Simulation summary

4H-SiC (P63mc), Mg on Si's site next to P on C's site, 4H polytype, charge 0, spin 1/2, on the quasi-cubic site of C and the quasi-cubic site of Si, about Cs symmetry, nucleus: C with 3 Si at 1.81 to 1.82 Å and 1 Mg at 2.03 Å, 3.56 Å from the atom with the most spin, mean of 2 alike by hybrid DFT (HSE06) => principal ¹³C hyperfine value (smallest in size) -0.72 MHz, principal ¹³C hyperfine value (middle in size) -0.95 MHz, principal ¹³C hyperfine value (largest in size) 8.90 MHz, core-polarization part of the isotropic ¹³C hyperfine coupling -3.50 MHz
carbon (Fd-3m, #227), silver at a substitutional site, charge +2, spin 1/2, about C3v symmetry, nucleus: C with 4 C at 1.52 to 1.55 Å, 2.25 Å from the atom with the most spin, mean of 3 alike by hybrid DFT (HSE06) => principal ¹³C hyperfine value (smallest in size) 30.1 MHz, principal ¹³C hyperfine value (middle in size) 30.4 MHz, principal ¹³C hyperfine value (largest in size) 46.4 MHz, core-polarization part of the isotropic ¹³C hyperfine coupling -4.83 MHz